First-principles data

Calculations on the gas-phase dissociative electron attachment e⁻ + GeMe3(OH) → GeMe3 + OH⁻ with PBE0-D3(BJ)//ωB97X-D3(BJ) (remark: not checked against measurements) yield a minimum energy thermochemically required for the reaction at 0 K of 2.82 eV.